Calculated properties

When ZrGe₂ (zirconium digermanide) (Fddd, No. 70) is calculated with DFT-PBEsol, the electronic density of states near the Fermi level (within about 0.2 eV) is 0.326 states/eV per atom.
When Zr₂S (P6₃/mmc, No. 194) is calculated with DFT-r2SCAN, the electronic density of states near the Fermi level (within about 0.2 eV) is 0.386 states/eV per atom.